Calculated properties

At the HSE06 level, Cs2TiF2Br2Cl2 in Fmmm shows an atomic volume of 32 Å^3/atom.

According to r2SCAN, Ta8Nb2Pd in C2/m, No. 12 (uniaxial strain ε = +1.6% along [010]) has a d_max from Nb to its first coordination shell of 2.854 Å and an average transverse strain of -0.575 %.